Calculated properties

According to TM, an iron-for-molybdenum substitution in D019 MoIr3 (on 1 of 6 sublattice sites) (remark: doubtful: it includes the strain energy of another functional's geometry) has a ΔE_sub of 0.9 eV.

According to PBEsol, a silicon-for-nitrogen substitution in P4N3Cl11 in R3, no. 146 (on 1 of 6 sublattice sites) has a ΔE_sub of 3.0 eV.

At the SOGGA level, Si substituting for Ge in ScZn2Ge in P4/mmm (1 in 8) (remark: doubtful: it includes the strain energy of another functional's geometry) shows a ΔE_sub of 0.1 eV.

At the MACE-MPA-0 (machine-learned potential) level, a tungsten-for-hafnium substitution in HfZrNbN3 in P-6m2, no. 187 (on 1 of 8 sublattice sites) shows a ΔE_sub of 3.6 eV.

At the HSE06 level, a germanium-for-silicon substitution in Cu2HgSiS3Te in Cm, no. 8 (on 1 of 4 sublattice sites) shows a ΔE_sub of 0.7 eV.

According to BEEF-vdW, a silicon-for-gallium substitution in Cu6ZnGa in P-6m2, no. 187 (on 1 of 6 sublattice sites) (remark: doubtful: it includes the strain energy of another functional's geometry) has a ΔE_sub of 0.2 eV.

At the WC level, an arsenic-for-phosphorus substitution in SrGaP in Pnma, no. 62 (on 1 of 8 sublattice sites) (remark: doubtful: it includes the strain energy of another functional's geometry) shows a ΔE_sub of 0.0 eV.

At the optB88-vdW level, an indium-for-aluminum substitution (5-fold site) in CaPt4Al6 in P-6m2, no. 187 (on 1 of 18 sublattice sites) (remark: doubtful: it includes the strain energy of another functional's geometry) shows a ΔE_sub of 1.4 eV.

At the r2SCAN level, Au substituting for Ni (6-fold site) in HfNiAl in P-62m (1 in 9) shows a ΔE_sub of 0.7 eV.

At the HSE06 level, a silicon-for-aluminum substitution (site 2 of 2) in ordered In0.5Al0.5Sb in R3m, no. 160 (on 1 of 8 sublattice sites) shows a ΔE_sub of 1.8 eV.

At the SCAN+rVV10 level, a zinc-for-silver substitution (site 2 of 2) in Ag2SbAlTe4 in I-4, no. 82 (on 1 of 10 sublattice sites) (remark: doubtful: it includes the strain energy of another functional's geometry) shows a ΔE_sub of 0.0 eV.

At the PBEsol level, Si substituting for B (site 2 of 2) in Ca4LuB3O10 in Cm (1 in 6) shows a ΔE_sub of 2.2 eV.

At the LDA level, a tin-for-antimony substitution in InSb in P3m1, no. 156 (on 1 of 18 sublattice sites) (remark: doubtful: it includes the strain energy of another functional's geometry) shows a ΔE_sub of 0.6 eV.

At the r2SCAN level, a gold-for-antimony substitution (5-fold site) in stibnite Sb2S3 in Pnma, no. 62 (on 1 of 16 sublattice sites) (remark: doubtful: it includes the strain energy of another functional's geometry) shows a ΔE_sub of 1.7 eV.

According to r²SCAN+SOC, an indium-for-silicon substitution in Mo4C3Si in Pmm2, no. 25 (on 1 of 4 sublattice sites) (remark: doubtful: it includes the strain energy of another functional's geometry) has a ΔE_sub of 4.5 eV.

According to SevenNet-l3i5 (machine-learned potential), a lutetium-for-indium substitution (site 1 of 2) in cubic In2O3 (on 1 of 16 sublattice sites) has a ΔE_sub of -5.1 eV.

According to SevenNet-0 (machine-learned potential), a sulfur-for-oxygen substitution in Ba2OsBiO6 in R-3, no. 148 (on 1 of 18 sublattice sites) (remark: not the ground state) has a ΔE_sub of 1.9 eV.

According to PBEsol, a carbon-for-nitrogen substitution (next to 1 Al and 3 Ga) in Ga3AlN2P2 in P3m1, no. 156 (on 1 of 8 sublattice sites) (remark: doubtful) has a ΔE_sub of 1.8 eV.

According to SevenNet-l3i5 (machine-learned potential), a bromine-for-sulfur substitution (site 1 of 2) in Ag2Ga2S3Te in C2, no. 5 (on 1 of 12 sublattice sites) has a ΔE_sub of 0.2 eV.

At the PBEsol level, a tungsten-for-scandium substitution in Sc2IrCu in Fm-3m, no. 225 (on 1 of 16 sublattice sites) shows a ΔE_sub of 2.3 eV.

According to PBEsol, a palladium-for-platinum substitution in Pt3Bi2Se2 in I213, no. 199 (on 1 of 12 sublattice sites) has a ΔE_sub of -0.3 eV.

At the r2SCAN level, a bromine-for-selenium substitution (next to 4 Ca) in BaCa2MgSe4 in Cmcm, no. 63 (on 1 of 16 sublattice sites) shows a ΔE_sub of 0.7 eV.

According to r2SCAN, Ba substituting for K in K2Te3 in Pnma (1 in 16) has a ΔE_sub of -1.5 eV.

At the r2SCAN level, a sulfur-for-fluorine substitution (2-fold site) in YCoF5 in C2/c, no. 15 (on 1 of 20 sublattice sites) shows a ΔE_sub of 4.8 eV.

According to r2SCAN, a tin-for-boron substitution in Mg3BN3 in P4/mmm, no. 123 (on 1 of 4 sublattice sites) has a ΔE_sub of 6.3 eV.

At the MACE-MPA-0+D3(BJ) (machine-learned potential) level, a bromine-for-selenium substitution (site 4 of 5) in Hf2Zr2S3Se5 in P1, no. 1 (on 1 of 10 sublattice sites) shows a ΔE_sub of -0.7 eV.

At the MACE-MPA-0 (machine-learned potential) level, Ru substituting for Si in akimotoite (MgSiO3) in R-3 (1 in 14) shows a ΔE_sub of 6.0 eV.

At the PBEsol level, Mn substituting for Ni (10-fold site) in VNi5In in P4/mmm (1 in 20) shows a ΔE_sub of 0.8 eV.

At the PBEsol level, a zirconium-for-niobium substitution (site 1 of 5) in Nb14MoRh in P4/mmm, no. 123 (on 1 of 28 sublattice sites) shows a ΔE_sub of 0.4 eV.

According to r2SCAN, an aluminum-for-indium substitution in Ba5InSi2 in Fmmm, no. 69 (on 1 of 4 sublattice sites) has a ΔE_sub of 1.0 eV.

According to HSE06, Bi substituting for Sb in La6RhSb2 in P31m (1 in 6) (remark: doubtful: it includes the strain energy of another functional's geometry) has a ΔE_sub of 0.5 eV.

At the r2SCAN level, a molybdenum-for-niobium substitution (site 1 of 2) in Nb3S4 in P-3m1, no. 164 (on 1 of 12 sublattice sites) (remark: doubtful: it includes the strain energy of another functional's geometry) shows a ΔE_sub of 1.4 eV.